HSE06 on r²SCAN geometries gives a Ga atom (bonded to 4 O; 3.57 Å from the defect) at an O vacancy holding one H (charge -1; as H on metal; the missing O was bonded to 2 In and 1 Zn; nearest metals In at 1.9 Å, Zn at 2.2 Å, In at 2.2 Å, Ga at 3.3 Å and Ga at 3.6 Å) in amorphous InGaZnO4 (remark: such values missed their lab check; a learned potential made the glass; it may ionize in a larger cell; metals trap two of the electrons, and in HSE06 such forms are almost never as stable as charge +1; includes a lasting rearrangement of the glass) a nuclear quadrupole coupling constant C_Q of ⁷¹Ga of 20.1 MHz.

LAK on r²SCAN geometries gives a Ga atom (neighbours O at 1.81, 1.81 and 1.97 Å; H at 1.58 Å; nearest metal In at 2.91 Å; 1.58 Å from the defect) at an O vacancy holding one H (charge +1; as H on metal; the missing O was bonded to 1 In, 1 Ga and 1 Zn; nearest metals Ga at 2.0 Å, Zn at 2.0 Å, In at 2.2 Å, In at 3.2 Å and In at 3.3 Å) in In-Ga-Zn oxide (amorphous, 4:2:3 metal atomic ratio) (remark: such values missed their lab check; a learned potential made the glass; includes a lasting rearrangement of the glass) a nuclear quadrupole coupling constant C_Q of ⁷¹Ga of 27.1 MHz and a quadrupolar asymmetry of 0.48.

HSE06 on r²SCAN geometries predicts that a Ga atom (neighbours O at 1.89, 1.91, 2.03 and 2.06 Å; H at 1.52 Å; nearest metal Ga at 2.84 Å; 1.52 Å from the defect) at an O vacancy holding one H (charge -1; as H on metal; the missing O was bonded to 3 Ga; nearest metals Ga at 1.6 Å, Ga at 1.6 Å, Ga at 2.1 Å, Ga at 3.3 Å and Ga at 3.4 Å) in amorphous-phase Ga₂O₃ (remark: such values missed their lab check; a learned potential made the glass; metals trap two of the electrons, and in HSE06 such forms are almost never as stable as charge +1) has a nuclear quadrupole coupling constant C_Q of ⁷¹Ga of -37.6 MHz and a quadrupolar asymmetry of 0.19.

LAK on r²SCAN geometries predicts that a Ga atom (bonded to 5 O; 2.65 Å from the defect) at interstitial H (charge -1; as a hydroxyl; nearest metals Zn at 2.2 Å, Ga at 2.5 Å, Ga at 2.7 Å, In at 2.8 Å and Ga at 3.0 Å) in In-Ga-Zn oxide (amorphous, 1:3:2 metal atomic ratio) (remark: such values missed their lab check; a learned potential made the glass; it may ionize in a larger cell; metals trap two of the electrons, and in HSE06 such forms are almost never as stable as charge +1; includes a lasting rearrangement of the glass) has a nuclear quadrupole coupling constant C_Q of ⁷¹Ga of 22.9 MHz.

HSE06 on r²SCAN geometries predicts that a Ga atom (bonded to 4 O; 3.41 Å from the defect) at an O vacancy holding two H (charge 0; as two H on metals; the missing O was bonded to 1 In, 1 Ga and 2 Zn; nearest metals In at 1.9 Å, Ga at 2.0 Å, Zn at 2.1 Å, Zn at 2.2 Å and Zn at 3.6 Å) in amorphous In-Ga-Zn oxide (In:Ga:Zn = 2:1:1) (remark: such values missed their lab check; a learned potential made the glass) has a nuclear quadrupole coupling constant C_Q of ⁷¹Ga of -20.5 MHz.

DFT (r2SCAN) predicts that a Ga atom (bonded to 4 O; 3.61 Å from the defect) at an O vacancy (charge 0; the missing O was bonded to 2 Ga and 2 Zn; nearest metals Ga at 1.5 Å, Ga at 1.7 Å, Zn at 2.5 Å, Zn at 2.6 Å and Ga at 3.3 Å) in a-GaZnO (Ga:Zn = 5:1) (remark: such values missed their lab check; a learned potential made the glass) has a nuclear quadrupole coupling constant C_Q of ⁷¹Ga of 9.4 MHz and a quadrupolar asymmetry of 0.84.

HSE06 on r²SCAN geometries predicts that a Ga atom (bonded to 5 O at 1.84 to 2.31 Å) in In-Ga-Zn oxide (amorphous, 2:2:1 metal atomic ratio) (undefected host, quenched structure no. 3) (remark: such values missed their lab check; a learned potential made the glass) has a nuclear quadrupole coupling constant C_Q of ⁷¹Ga of -24.7 MHz.

HSE06 on r²SCAN geometries gives a Ga atom (bonded to 4 O; to 5 O without the defect; 2.31 Å from the defect) at an O vacancy holding two H (charge 0; as two H on metals; the missing O was bonded to 4 Ga; nearest metals Ga at 1.6 Å, Ga at 2.1 Å, Ga at 2.3 Å, Ga at 2.3 Å and Ga at 3.2 Å) in a-InGaO (In:Ga = 1:2) (remark: such values missed their lab check; a learned potential made the glass) a nuclear quadrupole coupling constant C_Q of ⁷¹Ga of 17.8 MHz.

LAK on r²SCAN geometries predicts that a Ga atom (bonded to 4 O; 3.06 Å from the defect) at interstitial H (charge -1; as H on metal; nearest metals Ga at 1.6 Å, Zn at 2.1 Å, Ga at 2.7 Å, Ga at 3.1 Å and Ga at 3.2 Å) in amorphous In-Ga-Zn oxide (In:Ga:Zn = 1:2:1) (remark: such values missed their lab check; a learned potential made the glass; usually not the lowest form at this charge; includes a lasting rearrangement of the glass; the sign means little, as η is near 1) has a nuclear quadrupole coupling constant C_Q of ⁷¹Ga of -13.4 MHz.

HSE06 on r²SCAN geometries gives a Ga atom (bonded to 4 O; 3.17 Å from the defect) at an O vacancy (charge +2; the missing O was bonded to 1 Ga and 2 Zn; nearest metals Ga at 1.8 Å, Zn at 2.1 Å, Zn at 2.2 Å, Ga at 3.2 Å and Zn at 3.5 Å) in a-GaZnO (Ga:Zn = 1:1) (remark: such values missed their lab check; a learned potential made the glass) a nuclear quadrupole coupling constant C_Q of ⁷¹Ga of 32.3 MHz.

DFT (r2SCAN) gives a Ga atom (with a share of the trapped electrons; neighbours O at 1.91, 1.92 and 1.96 Å; nearest metal Zn at 2.49 Å; 1.54 Å from the defect) at an O vacancy holding one H (charge -1; as H on metal; the missing O was bonded to 1 Ga and 2 Zn; nearest metals Ga at 1.5 Å, Zn at 1.7 Å, Zn at 1.8 Å, Zn at 2.7 Å and Ga at 3.3 Å) in amorphous In-Ga-Zn oxide (In:Ga:Zn = 1:3:6) (remark: such values missed their lab check; a learned potential made the glass; metals trap two of the electrons, and in HSE06 such forms are almost never as stable as charge +1) a nuclear quadrupole coupling constant C_Q of ⁷¹Ga of -22.8 MHz and a quadrupolar asymmetry of 0.39.

LAK on r²SCAN geometries predicts that a Ga atom (bonded to 4 O; 3.90 Å from the defect) at interstitial H (charge -1; as a hydroxyl; nearest metals Ga at 2.5 Å, Ga at 2.5 Å, Zn at 2.9 Å, Ga at 3.0 Å and Ga at 3.2 Å) in a-GaZnO (Ga:Zn = 2:1) (remark: such values missed their lab check; a learned potential made the glass; metals trap two of the electrons, and in HSE06 such forms are almost never as stable as charge +1; includes a lasting rearrangement of the glass) has a nuclear quadrupole coupling constant C_Q of ⁷¹Ga of 24.3 MHz.